Calculations on TiSi2O6 (C222) (P2 order with 67% unlike pairs) with HSE06 yield a theoretical VBM–CBM gap of 5.80 eV.